First-principles data

| Crystal | Case | Method | Remark | Result |
|---|---|---|---|---|
| amorphous gallium zinc oxide with an atomic Ga:Zn ratio of 1:1 | O atom (bonded to 2 Ga and 1 Zn; to 2 Ga and 2 Zn without the defect; 3.48 Å from the defect) at an O vacancy holding one H (charge -1; as H on metal; the missing O was bonded to 2 Ga and 1 Zn; nearest metals Ga at 1.8 Å, Ga at 1.8 Å, Zn at 2.4 Å, Zn at 3.0 Å and Zn at 3.3 Å) | r2SCAN | such values missed their lab check; a learned potential made the glass; metals trap two of the electrons | quadrupole coupling C_Q of ¹⁷O 5.17 MHz; field-gradient asymmetry η 0.45 |
| amorphous In-Ga-Zn oxide (In:Ga:Zn = 3:2:1) | O atom (bonded to 2 In, 1 Ga and 1 Zn; 3.79 Å from the defect) at an O vacancy with one H 2.0 Å away (charge -1; as H on metal; the missing O was bonded to 3 In and 1 Ga; the metals nearest to the vacant site are Ga at 1.8 Å, In at 1.8 Å, In at 2.2 Å, In at 2.4 Å and Ga at 3.8 Å) | r2SCAN | such values missed their lab check; a learned potential made the glass; it may ionize in a larger cell; metals trap two of the electrons, and in HSE06 such forms are almost never as stable as charge +1 | quadrupole coupling C_Q of ¹⁷O -2.71 MHz; field-gradient asymmetry η 0.76 |
| a-In–Ga–Zn–O with cation ratio In:Ga:Zn = 1:1:2 | O atom (bonded to 1 In, 2 Ga and 1 Zn; to 2 Ga and 1 Zn without the defect; 2.90 Å from the defect) at interstitial H (charge +1; as a hydroxyl; nearest metals Zn at 2.4 Å, Zn at 2.4 Å, Zn at 2.5 Å, In at 2.7 Å and Zn at 2.8 Å) | HSE06 on r2SCAN geometries | such values missed their lab check; a learned potential made the glass; includes a lasting rearrangement of the glass; the sign means little, as η is near 1 | quadrupole coupling C_Q of ¹⁷O -3.20 MHz |
| amorphous indium zinc oxide with an atomic In:Zn ratio of 1:5 | O atom (bonded to 4 Zn at 1.92 to 1.99 Å), defect-free, quenched sample 4 | r2SCAN | such values missed their lab check; a learned potential made the glass | quadrupole coupling C_Q of ¹⁷O 2.51 MHz; field-gradient asymmetry η 0.12 |
| amorphous indium zinc oxide with an atomic In:Zn ratio of 5:1 | O atom (bonded to 3 In; 3.77 Å from the defect) at an O vacancy (charge 0; the missing O was bonded to 3 In; nearest metals In at 1.8 Å, In at 1.9 Å, In at 2.4 Å, Zn at 3.0 Å and In at 3.8 Å) | LAK on r2SCAN geometries | such values missed their lab check; a learned potential made the glass | quadrupole coupling C_Q of ¹⁷O 3.95 MHz |
| a-In–Ga–Zn–O with cation ratio In:Ga:Zn = 1:4:1 | O atom (bonded to 2 In and 1 Ga at 1.91 to 2.16 Å), defect-free, quenched sample 3 | HSE06 on r2SCAN geometries | such values missed their lab check; a learned potential made the glass | quadrupole coupling C_Q of ¹⁷O 4.96 MHz |
| a-In–Ga–Zn–O with cation ratio In:Ga:Zn = 1:2:1 | O atom (bonded to 2 In and 1 Ga; 3.83 Å from the defect) at interstitial H (charge -1; as a hydroxyl; nearest metals Ga at 2.3 Å, Ga at 2.3 Å, Zn at 2.8 Å, Zn at 3.0 Å and In at 3.0 Å) | r2SCAN | such values missed their lab check; a learned potential made the glass; metals trap two of the electrons, and in HSE06 such forms are almost never as stable as charge +1; includes a lasting rearrangement of the glass | quadrupole coupling C_Q of ¹⁷O 3.77 MHz; field-gradient asymmetry η 0.39 |
| a-In–Ga–Zn–O with cation ratio In:Ga:Zn = 5:1:6 | O atom (bonded to 1 In, 1 Ga and 2 Zn; 3.51 Å from the defect) at interstitial H (charge -1; as a hydroxyl; nearest metals Zn at 2.6 Å, In at 2.7 Å, Ga at 2.8 Å, In at 2.9 Å and In at 2.9 Å) | HSE06 on r2SCAN geometries | such values missed their lab check; a learned potential made the glass; it may ionize in a larger cell; metals trap two of the electrons, and in HSE06 such forms are almost never as stable as charge +1 | quadrupole coupling C_Q of ¹⁷O -4.95 MHz |
| amorphous indium gallium oxide with an atomic In:Ga ratio of 1:2 | O atom (bonded to 1 In and 2 Ga; 2.40 Å from the defect) at an O vacancy holding one H (charge -1; as H on metal; the missing O was bonded to 1 In and 3 Ga; nearest metals Ga at 1.7 Å, Ga at 1.9 Å, Ga at 2.2 Å, In at 2.5 Å and Ga at 3.4 Å) | LAK on r2SCAN geometries | such values missed their lab check; a learned potential made the glass; it may ionize in a larger cell; metals trap two of the electrons, and in HSE06 such forms are almost never as stable as charge +1 | quadrupole coupling C_Q of ¹⁷O 4.94 MHz |
| a-In–Ga–Zn–O with cation ratio In:Ga:Zn = 4:1:1 | O atom (of a hydroxyl; neighbours In at 2.14 Å (which has 5 O), Zn at 2.21 Å (4 O), In at 2.27 Å (6 O); H at 0.984 Å; 0.98 Å from the defect) at interstitial H (charge -1; as a hydroxyl; nearest metals In at 2.4 Å, Ga at 2.5 Å, In at 2.5 Å, In at 2.6 Å and Zn at 2.7 Å) | r2SCAN | such values missed their lab check; a learned potential made the glass; it may ionize in a larger cell; metals trap two of the electrons, and in HSE06 such forms are almost never as stable as charge +1; includes a lasting rearrangement of the glass | quadrupole coupling C_Q of ¹⁷O -5.31 MHz; field-gradient asymmetry η 0.66 |
| amorphous In-Ga-Zn oxide (In:Ga:Zn = 2:3:1) | O atom (bonded to 1 In and 2 Ga; to 2 In and 2 Ga without the defect; 3.14 Å from the defect) at an O vacancy holding one H (charge +1; as H on metal; the missing O was bonded to 3 In; nearest metals In at 2.0 Å, In at 2.1 Å, In at 2.4 Å, Ga at 3.1 Å and Zn at 3.3 Å) | LAK on r2SCAN geometries | such values missed their lab check; a learned potential made the glass | quadrupole coupling C_Q of ¹⁷O 4.61 MHz |
| amorphous In-Ga-Zn oxide (In:Ga:Zn = 2:1:1) | O atom (bonded to 2 In, 1 Ga and 1 Zn; to 1 In, 1 Ga and 1 Zn without the defect; 2.54 Å from the defect) at an O vacancy with one H 3.7 Å away (charge -1; as H on metal; the missing O was bonded to 1 In, 1 Ga and 1 Zn; the metals nearest to the vacant site are In at 2.2 Å, In at 2.6 Å, Ga at 3.3 Å, Zn at 3.6 Å and Ga at 3.8 Å) | HSE06 on r2SCAN geometries | such values missed their lab check; a learned potential made the glass; it may ionize in a larger cell; metals trap two of the electrons, and in HSE06 such forms are almost never as stable as charge +1; includes a lasting rearrangement of the glass | quadrupole coupling C_Q of ¹⁷O -3.52 MHz |
| amorphous gallium zinc oxide with an atomic Ga:Zn ratio of 1:5 | O atom (bonded to 4 Zn; 2.93 Å from the defect) at interstitial H (charge -1; as a hydroxyl; nearest metals Zn at 2.3 Å, Zn at 2.3 Å, Ga at 2.4 Å, Zn at 2.4 Å and Zn at 2.6 Å) | r2SCAN | such values missed their lab check; a learned potential made the glass; it may ionize in a larger cell; metals trap two of the electrons, and in HSE06 such forms are almost never as stable as charge +1 | quadrupole coupling C_Q of ¹⁷O 1.71 MHz; field-gradient asymmetry η 0.47 |
| amorphous indium gallium oxide with an atomic In:Ga ratio of 2:1 | O atom (of a hydroxyl; neighbours In at 2.16 Å (which has 6 O), In at 2.27 Å (6 O), In at 2.32 Å (6 O); H at 0.991 Å; 0.99 Å from the defect) at interstitial H (charge -1; as a hydroxyl; nearest metals In at 2.5 Å, In at 2.7 Å, In at 2.7 Å, In at 2.7 Å and In at 2.8 Å) | HSE06 on r2SCAN geometries | such values missed their lab check; a learned potential made the glass; metals trap two of the electrons, and in HSE06 such forms are almost never as stable as charge +1; includes a lasting rearrangement of the glass | quadrupole coupling C_Q of ¹⁷O -4.31 MHz; field-gradient asymmetry η 0.64 |
| amorphous indium gallium oxide with an atomic In:Ga ratio of 1:5 | O atom (of a hydroxyl; neighbours Ga at 2.00 Å (which has 5 O), In at 2.23 Å (6 O), Ga at 2.26 Å (6 O); H at 0.981 Å; 0.98 Å from the defect) at interstitial H (charge +1; as a hydroxyl; nearest metals Ga at 2.4 Å, Ga at 2.6 Å, Ga at 2.7 Å, In at 2.8 Å and In at 2.9 Å) | HSE06 on r2SCAN geometries | such values missed their lab check; a learned potential made the glass | quadrupole coupling C_Q of ¹⁷O -5.12 MHz; field-gradient asymmetry η 0.64 |
| amorphous In-Zn oxide (In:Zn = 2:1) | O atom (bonded to 3 In; 3.30 Å from the defect) at interstitial H (charge +1; as a hydroxyl; nearest metals In at 2.6 Å, In at 2.6 Å, In at 2.9 Å, In at 3.4 Å and In at 3.5 Å) | HSE06 on r2SCAN geometries | such values missed their lab check; a learned potential made the glass | quadrupole coupling C_Q of ¹⁷O 4.44 MHz |
| amorphous indium zinc oxide with an atomic In:Zn ratio of 1:2 | O atom (neighbours Zn at 2.01 Å (which has 4 O), Zn at 2.01 Å (5 O), In at 2.14 Å (6 O), In at 2.22 Å (6 O); 3.49 Å from the defect) at an O vacancy holding one H (charge +1; as H on metal; the missing O was bonded to 2 In and 2 Zn; nearest metals Zn at 1.9 Å, In at 2.1 Å, In at 2.2 Å, Zn at 2.7 Å and Zn at 3.4 Å) | r2SCAN | such values missed their lab check; a learned potential made the glass; includes a lasting rearrangement of the glass | quadrupole coupling C_Q of ¹⁷O 1.91 MHz; field-gradient asymmetry η 0.39 |
| a-In–Ga–Zn–O with cation ratio In:Ga:Zn = 3:1:1 | O atom (bonded to 2 In, 1 Ga and 1 Zn; 2.72 Å from the defect) at interstitial H (charge +1; as a hydroxyl; nearest metals Zn at 2.3 Å, In at 2.6 Å, In at 2.6 Å, In at 2.6 Å and In at 3.0 Å) | LAK on r2SCAN geometries | such values missed their lab check; a learned potential made the glass; the structure isn't a minimum in HSE06; includes a lasting rearrangement of the glass | quadrupole coupling C_Q of ¹⁷O 2.07 MHz |
| amorphous InGaZnO4 (cooled at 3 K/ps) | O atom (bonded to 1 In, 1 Ga and 2 Zn; 3.80 Å from the defect) at an O vacancy (charge +2; the missing O was bonded to 2 In and 1 Ga; nearest metals Ga at 2.3 Å, In at 2.5 Å, Zn at 2.6 Å, In at 2.9 Å and Zn at 3.2 Å) | LAK on r2SCAN geometries | such values missed their lab check; a learned potential made the glass; includes a lasting rearrangement of the glass | quadrupole coupling C_Q of ¹⁷O -3.02 MHz |
| amorphous indium gallium oxide with an atomic In:Ga ratio of 1:1 | O atom (bonded to 1 In and 2 Ga; to 2 In and 1 Ga without the defect; 3.58 Å from the defect) at an O vacancy with one H 3.3 Å away (charge -1; as H on metal; the missing O was bonded to 1 In and 2 Ga; the metals nearest to the vacant site are In at 1.5 Å, Ga at 1.7 Å, Ga at 2.7 Å, Ga at 3.5 Å and In at 3.7 Å) | r2SCAN | such values missed their lab check; a learned potential made the glass; metals trap two of the electrons, and in HSE06 such forms are almost never as stable as charge +1 | quadrupole coupling C_Q of ¹⁷O 4.01 MHz; field-gradient asymmetry η 0.31 |
| am-In2O3 | O atom (bonded to 3 In at 2.03 to 2.09 Å), defect-free, quenched sample 7 | r2SCAN | such values missed their lab check; a learned potential made the glass; the sign means little, as η is near 1 | quadrupole coupling C_Q of ¹⁷O 4.56 MHz; field-gradient asymmetry η 0.91 |
| amorphous gallium zinc oxide with an atomic Ga:Zn ratio of 5:1 | O atom (bonded to 2 Ga and 1 Zn; 2.01 Å from the defect) at interstitial H (charge -1; as a hydroxyl; nearest metals Ga at 2.5 Å, Ga at 2.8 Å, Ga at 2.8 Å, Ga at 2.8 Å and Zn at 3.2 Å) | HSE06 on r2SCAN geometries | such values missed their lab check; a learned potential made the glass; metals trap two of the electrons | quadrupole coupling C_Q of ¹⁷O 3.28 MHz |
| amorphous gallium zinc oxide with an atomic Ga:Zn ratio of 2:1 | O atom (bonded to 2 Ga and 1 Zn at 1.80 to 2.07 Å), defect-free, quenched sample 4 | r2SCAN | such values missed their lab check; a learned potential made the glass | quadrupole coupling C_Q of ¹⁷O 4.24 MHz; field-gradient asymmetry η 0.53 |
| amorphous In-Ga oxide (In:Ga = 3:1) | O atom (bonded to 2 In and 1 Ga at 1.85 to 2.33 Å), defect-free, quenched sample 7 | r2SCAN | such values missed their lab check; a learned potential made the glass | quadrupole coupling C_Q of ¹⁷O 5.36 MHz; field-gradient asymmetry η 0.34 |